Calculated properties

Al self-diffusion along the Σ19 (331)[1-10] symmetric tilt grain boundary in fcc Al | r2SCAN (remark: this method missed its lab check; may depend on the cell's width) | Al self-interstitial Em ∥ [11-6] 0.68 eV